First-principles data

According to PBEsol, Co4NiSi10 (space group R-3m, #166) (+3% biaxial strain parallel to (0001), zero out-of-plane strain) has an electronic density of states near the Fermi level (within about 0.4 eV) of 0.316 states/eV per atom, a ΔE vs. the undeformed cell of 29.11 meV atom⁻¹ and a mean in-plane stress σ∥ (positive = tensile) of 11.63 GPa. According to PBEsol, LaCeRu2Sn2 (space group P-6m2, #187) has an electronic density of states near the Fermi level (within about 0.4 eV) of 1.166 states/eV per atom.